Calculated properties

We ran GGA-PBEsol on the (110) surface of barium scandium gold sulfide (BaScAuS₃) (Cmcm) (11.3 Å film) and found that its electron affinity χ is 3.6 eV.

We ran r2SCAN+SOC on the (110) surface of xenotime holmium phosphate (4.9 Å film) and found that its electron affinity χ is 5.1 eV.

When the (100) surface of NaAg2AsO4 (I-42m) (12.3 Å film) is calculated with DFT-LDA, the electron affinity χ is 5.7 eV.

When the (11-20) surface of corundum-type indium(III) oxide (11.0 Å film) is calculated with r2SCAN+rVV10, the electron affinity χ is 5.8 eV. In experiments on In2O3 (Ia-3), the electron affinity is 4.5 eV.

When the (100) surface of gallium aluminum phosphide (Ga₂AlP₃) (C2) (11.6 Å film) is calculated with DFT-LDA, the electron affinity χ is 4.5 eV.

We ran r2SCAN meta-GGA on the (101) surface of scandium silver telluride (ScAgTe₂) (P-42₁m) (15.1 Å film) and found that its electron affinity χ is 4.3 eV.

We ran TASK on the (010) surface of strontium calcium magnesium phosphide (SrCaMgP₂) (Cmc2₁) (8.2 Å film) and found that its electron affinity χ is 0.4 eV.

We ran GGA-PBEsol on the (11-20) surface of ordered Cd₀.₈Zn₀.₂S (R3m) (4.0 Å film) and found that its electron affinity χ is 3.8 eV.

We ran HSE06+D3 on a nanosheet of lead zinc telluride (PbZnTe₂) (P3m1) (1 layer) (remark: doubtful) and found that its electron affinity χ is 4.0 eV.

When a sheet of Pt2SSe2Te (P21) (3 layers) is calculated with mTASK (remark: doubtful), the electron affinity χ is 4.6 eV.

We ran TM on the (10-10) surface of cadmium oxide (P6₃/m) (19.7 Å film) and found that its electron affinity χ is 4.7 eV.

When the (110) surface of Pb3Sn3SeTe5 (P2/m) (7.7 Å film) is calculated with r2SCAN meta-GGA, the electron affinity χ is 4.1 eV.

When a nanosheet of CdAt₂ (R-3m) (4 layers) is calculated with rVV10, the electron affinity χ is 4.7 eV.

We ran DFT-LDA on the (11-20) surface of chromium indium chloride (Cr₂InCl₆) (P-31m) (12.4 Å film) and found that its electron affinity χ is 5.6 eV.

We ran HSE06 hybrid DFT on a nanosheet of Pt₃S₂Te₄ and found that its electron affinity χ is 4.2 eV.

When the (010) surface of rubidium thallium gold iodide (RbTlAu₂I₄) (I222) (12.8 Å film) is calculated with GGA-PBEsol, the electron affinity χ is 3.3 eV.

When the (010) surface of magnesium cadmium sulfide (MgCd₂S₃) (Cmc2₁) (10.6 Å film) is calculated with r2SCAN meta-GGA, the electron affinity χ is 3.9 eV.

We ran optB88-vdW on the (001) surface of yttrium silver selenide (YAgSe₂) (P2₁2₁2₁) (20.4 Å film) and found that its electron affinity χ is 4.6 eV.

We ran GGA-PBEsol on a (010)-oriented film of calcium zirconate (about 10 Å thick (on the ordered crystal's own axes), with Zn for the outermost Ca) and found that its electron affinity χ is 3.8 eV.

We ran r2SCAN meta-GGA on the (010) surface of Ba2GeNAs (P21/m) (8.4 Å film) and found that its electron affinity χ is 2.4 eV.

When the (010) surface of ordered Sr₀.₂Ca₀.₈O (C2/m) (6.8 Å film) is calculated with HLE16, the electron affinity χ is 1.3 eV.

When the (110) surface of ordered NaCl₀.₈Br₀.₂ (C2/m) (15.1 Å film) is calculated with v2-sregTM, the electron affinity χ is 1.9 eV.

When a neutral S-on-P antisite in a sheet of CaPS3 (40-atom cell) is calculated with GGA-PBEsol (remark: doubtful), the electron affinity χ is 4.8 eV.

When the (001) surface of Sc₄CSn₂ (I4/mmm) (7.4 Å film) is calculated with HSE06 hybrid DFT, the electron affinity χ is 3.3 eV.